DFT results

Formula	Case	Functional	Remark	Lowest harmonic frequency in the band [cm⁻¹]	Harmonic vibrational frequency of the band's highest mode [cm⁻¹]
α-cristobalite SiO2(101) with 4.9 single silanols per nm²	band of the scissor of CH2 bonded to C and N (mixed with the scissor of CH2 bonded to two C; 3 modes per cell) at the reacting site after the step O-H* + SiMe3(NC4H8) → O-SiMe2(NC4H8)* + CH4, 1.6 nm² cell	r2SCAN+rVV10	such values missed their lab check in r2SCAN+rVV10; the product may have lower forms	1489	1508